Simulation summary

Calculations on N on O's site next to Na on Mg's site in MgO in Fm-3m (charge +3, spin 1/2, about C1 symmetry, nucleus: Mg with 5 O at 1.87 to 2.47 Å and 1 N at 1.96 Å, 1.96 Å from the atom with the most spin) with HSE (remark: the isotropic part lacks core polarization) yield a ²⁵Mg A-tensor eigenvalue closest to zero of -5.15 MHz, a ²⁵Mg A-tensor eigenvalue ranked second by absolute value of -5.18 MHz and a largest-magnitude ²⁵Mg A-tensor eigenvalue of -9.90 MHz. With HSE, we obtain for Mg on Si's site next to Mg on Si's site in 4H-SiC in P63mc (4H polytype, charge -1, spin 3/2, on the hexagonal site of Si and the quasi-cubic site of Si, about C1 symmetry, nucleus: Mg with 4 C at 2.05 to 2.15 Å, part of the defect, 2.09 Å from the atom with the most spin) (remark: the isotropic part lacks core polarization) a ²⁵Mg A-tensor eigenvalue closest to zero of 1.38 MHz, a ²⁵Mg A-tensor eigenvalue ranked second by absolute value of 3.54 MHz and a largest-magnitude ²⁵Mg A-tensor eigenvalue of 5.08 MHz.